First-principles data

1. (112̄0) 180° domain boundary of R3c LiNbO₃, Y-oriented 180° wall, strained biaxially by -2% normal to the polar axis: r2SCAN (remark: not checked against measurements) domain wall energy 186.7 mJ/m², domain-wall motion barrier per unit wall area 45.3 mJ/m², polarization change across the domain wall 175.0 μC/cm2